First-principles data

Q: What does r2SCAN + SOC give for AcRh(AsO4)2 (C2/m)?
A: The valence-band spin-splitting energy is 0.00 meV, the spin-splitting parameter α of the valence band is 0.00 eV Å, the spin splitting of the conduction band is 0.00 meV and the k-linear conduction-band spin-splitting coefficient is 0.00 eV Å.

Task: estimate the DFT-HSE06 result for monoclinic AgF6IrRb (C2).
Answer: calculated minimum direct band gap 2.15 eV

Task: estimate the r2SCAN shifted to the HSE06 gap result for orthorhombic barium chloride hydroxide (Ba(OH)Cl) (Pnma).
Answer: n(0) 1.75, electronic part of the relative permittivity (ε_el) 3.07, refractive index at a wavelength of 589 nm 1.77, Δn(λ → ∞) 0.010, optical anisotropy Δn (589 nm) 0.011 and V_d 51

Q: What does DFT-r2SCAN give for orthorhombic Ca2In3Pd (Pmm2)?
A: The reflectance dip wavelength is 670 nm and the dip reflectance is 57 %.

Task: estimate the DFT-r2SCAN result for monoclinic Hf2Sc5Zr4 (C2/m).
Answer: calculated energy band gap 0.00 eV

Task: estimate the DFT-r2SCAN result for cubic AlCoCrIr (F-43m).
Answer: N(E_F) with SOC 0.35 per eV per atom and cohesive energy E_c including the spin-orbit interaction 4.97 eV atom⁻¹

Q: What does DFT-r2SCAN give for Ca2Zn15Al2 (R-3m)?
A: The absolute value of the nuclear quadrupole coupling constant of aluminum is 7.06 MHz and the highest Al NQR frequency is 2.12 MHz.

Task: estimate the DFT-r2SCAN result for hexagonal As4Rh6Zn (P-6m2).
Answer: free-carrier plasma frequency 2.70 eV, root-mean-square Fermi velocity 3.18 ×10⁵ m/s, ρλ 23.9 ×10⁻¹⁶ Ω m², plasma frequency along the direction where it is lowest 2.39 eV, plasma frequency along the direction where it is highest 3.24 eV and product of bulk resistivity and mean free path (ρ_0λ) along the optimal axis 17.0 ×10⁻¹⁶ Ω m²

Task: estimate the DFT-r2SCAN result for tetragonal Co2SnU2 (P4/mbm).
Answer: cell volume per atom 18.7 Å³/atom

Q: What does DFT-HSE06 give for cubic ytterbium digermanate (Yb2Ge2O7) (Fd-3m)?
A: The calculated energy band gap is 4.58 eV.

Q: What does DFT-r2SCAN give for tetragonal Al5CuLa (P4/mmm)?
A: The ΔE_f is -0.22 eV atom⁻¹.

Q: What does r2SCAN+U give for tetragonal Ba2F8U (I4/mmm)?
A: The Ba-site V_zz is 5.18 ×10²¹ V/m², the EFG asymmetry parameter η at the Ba site is 0.02, the absolute value of the nuclear quadrupole coupling constant of barium is 29.6 MHz, the highest Ba NQR frequency is 14.8 MHz, the F-site V_zz is 3.38 ×10²¹ V/m² and the EFG asymmetry parameter η at the F site is 0.40.